Simulation summary

According to RPBE//r2SCAN+rVV10, the reaction O-Hf(C5H5)(NMe2)2* + NH3 → O-Hf(C5H5)(NH2)(NMe2)* + HNMe2 (co-reactant's ligand exchange; following O-H* + HfCp(NMe2)3 → O-Hf(C5H5)(NMe2)2* + HNMe2; the grafted Hf is bonded to one O of the surface) on hydroxylated α-cristobalite SiO2(101) with 4.9 single silanols per nm² (in-plane supercell area 1.63 nm²) (remark: not checked against measurements) has a reactant adsorption energy (negative if bound) of -0.32 eV and a reaction energy at the most stable site found, from separated reactants to separated products of -0.39 eV.

At the RPBE//r2SCAN+rVV10 level, the etch step (*Si)2SnF2 + HF(g) → (*Si)SnF3 + *SiH (HF breaking the Sn-Si back bond; once the site has reacted with 1 F2; Sn in place of the reacting Si atom) on Si(100)-(2×1):F with one F per dimer atom (A_cell = 1.18 nm²) (remark: not checked against measurements) shows an E_ads of the reactant (negative if bound) of 0.01 eV and a product energy relative to the separated reactants of 0.22 eV.

At the rev-vdW-DF2//r2SCAN+rVV10 level, the reaction GeH4(g) → GeH3* + H* (dissociative adsorption) at the two atoms of one dimer (bare Ge and bare Ge) on clean Ge(001)-2×1, strained by +1.5% in its plane (2.64 nm² cell) (remark: not checked against measurements) shows a reactant adsorption energy (negative if bound) of -0.31 eV and a reaction energy from separated reactants to product of -1.31 eV.

At the HSE06-D3(BJ)//r2SCAN+rVV10 level, the reaction N-H* + HfCl4 → N-HfCl3* + HCl (first ligand exchange) on amorphous Si3N4 with 4.3 NH2 and 4.3 NH per nm² (in-plane supercell area 1.16 nm²) (remark: not checked against measurements; one patch of a glass that a learned potential made) shows a reactant adsorption energy (negative if bound) of -2.35 eV.

According to rev-vdW-DF2//r2SCAN+rVV10, the reaction GeH4(g) → GeH3* + H* (dissociative adsorption) at the two atoms of one dimer (bare Si and bare Si) on clean (001)-oriented Si0.25Ge0.75 surface with a 2×1 surface unit cell (in-plane supercell area 2.51 nm²) (remark: not checked against measurements; one random arrangement of the alloy) has a reactant adsorption energy (negative if bound) of -0.31 eV and a reaction energy from separated reactants to product of -2.05 eV.

At the rev-vdW-DF2//r2SCAN+rVV10 level, the etch step SF6(g) → F (on 1 Pd) + F (on 3 Pd) + SF4 (on 1 Pd), where the SF4 is held only through its F, with no bond from its S to the surface (SF6 breaking its S-F bond) on (111)-oriented palladium with a clean surface (1.05 nm² slab cell) (remark: not checked against measurements; its electronic state is in doubt) shows a reactant adsorption energy before reaction (negative means binding) of -0.19 eV and a reaction energy relative to the separated reactants of -0.73 eV.

According to HSE06-D3(BJ)//r2SCAN+rVV10 with a ωB97M-V cluster correction, the reaction GaCH3(g) + H* → GaH(CH3)* (insertion in a surface bond) at a surface Ge atom next to Si on H:Si(001)-2×1 (A_cell = 2.36 nm²) (remark: not checked against measurements) has an E_ads before reaction (negative = bound) of -0.49 eV and a reaction energy ΔE (separated reactants → product) of -1.24 eV.

According to r2SCAN+rVV10, the reaction SiH4(g) + H* → SiH3* + H2(g) (exchange with a surface group; the molecule's H atom bonds to the surface group's H atom, and the rest of the molecule stays on the surface) at a surface Al atom on hydrogen-covered AlN(0001) (0.75 ML H coverage, 1.00 nm² surface cell) (remark: not checked against measurements) has a reactant adsorption energy (negative if bound) of -0.91 eV, a reaction energy from separated reactants to separated products of -0.39 eV, an E(adsorbed products) − E(separated reactants), before desorption of -0.81 eV and a desorption energy of the volatile product of 0.42 eV.

At the ωB97M-V//r2SCAN+rVV10 level, the ligand transfer Cl* + CH3COOH → CH3COO* + HCl, which hands CH3COO to a top Hf atom (originally bonded to 4 O and 3 Cl) on chlorinated m-HfO2(-111) with 9.2 Cl/nm² (1.31 nm² slab cell) (remark: not checked against measurements; includes the strain of a crowded layer) shows a reactant adsorption energy before reaction (negative means binding) of -0.68 eV and a reaction energy with the surface in its lowest-energy configuration found, separated reactants to separated products of -0.80 eV.

At the rev-vdW-DF2//r2SCAN+rVV10 level, the reaction Si2H6(g) → SiH3* + SiH3* (dissociative adsorption; SiH3 goes to the As atom and SiH3 to the Si atom) at the two atoms of one dimer (bare Si and bare As) on otherwise H-covered Si(001) with a (2×1) reconstruction (in-plane supercell area 2.36 nm²) (remark: not checked against measurements) shows a reactant adsorption energy (negative if bound) of -0.36 eV and a reaction energy from separated reactants to product of -0.59 eV.

At the RPBE//r2SCAN+rVV10 level, the etch step CF4(g) → CF3 (on 1 O and 1 Ti) + F (on 1 Ti) (CF4 breaking its C-F bond) on clean TiO2(110) (rutile) (1.15 nm² slab cell) (remark: not checked against measurements; sensitive to the slab's thickness) shows a reactant adsorption energy before reaction (negative means binding) of 0.29 eV and a reaction energy relative to the separated reactants of -0.67 eV.

At the RPBE//r2SCAN+rVV10 level, the reaction Mo(CO)6 → Mo(CO)5* + CO* (dissociative adsorption) on unpassivated Cu(111) surface (in-plane supercell area 0.88 nm²) (remark: not checked against measurements) shows a reactant adsorption energy (negative if bound) of 1.85 eV, a reaction energy from separated reactants to product of 0.74 eV and an E(product, best site found) − E(separated reactants) of 0.68 eV.

At the HSE06-D3(BJ)//r2SCAN+rVV10 level, the reaction O-H* + HfCl4 → O-HfCl3* + HCl (first ligand exchange) on amorphous InGaZnO4 with 6.9 OH per nm² (1.16 nm² cell) (remark: not checked against measurements; a more strongly bound state lies off this path; one patch of a glass that a learned potential made) shows a reactant adsorption energy (negative if bound) of -2.83 eV.

At the r2SCAN+rVV10 level, the reaction HfCl4 → HfCl3* + Cl* (dissociative adsorption) on bare wurtzite ZnO(10-10) (1.34 nm² cell) (remark: not checked against measurements) shows a reactant adsorption energy (negative if bound) of -4.05 eV and a reaction energy from separated reactants to product of -3.81 eV.

At the r2SCAN+rVV10 level, the reaction H(g) + H* → H2(g) (abstraction by a radical) at a surface Si atom on H-terminated Si(001)-(2×1) with a subsurface C neighbour (one atom, just below the reaction site) (in-plane supercell area 2.36 nm²) (remark: not checked against measurements) shows a reactant adsorption energy (negative if bound) of -0.07 eV, a reaction energy from separated reactants to separated products of -1.08 eV, an E(adsorbed products) − E(separated reactants), before desorption of -1.11 eV and a desorption energy of the volatile product of 0.03 eV.

According to r2SCAN+rVV10, the reaction AsH3(g) + Cl* → AsH2* + HCl(g) (exchange with a surface group; the molecule's H atom bonds to the surface group's Cl atom, and the rest of the molecule stays on the surface) at a surface In atom on otherwise bare InP(001)(2×4) mixed-dimer surface (H* on an P next to the site, 2.77 nm² cell) (remark: not checked against measurements) has a reactant adsorption energy (negative if bound) of -0.51 eV, a reaction energy from separated reactants to separated products of 0.75 eV, an E(adsorbed products) − E(separated reactants), before desorption of 0.39 eV and a desorption energy of the volatile product of 0.36 eV.

At the rev-vdW-DF2//r2SCAN+rVV10 level, the ligand transfer F* + TiCl4 → Cl* + TiFCl3, which hands Cl to a top Al atom (originally bonded to 5 F) on α-AlF3(11-20) surface (1.39 nm² slab cell) (remark: not checked against measurements; a ligand has nearly transferred in the adsorbed state) shows a reactant adsorption energy before reaction (negative means binding) of -1.24 eV.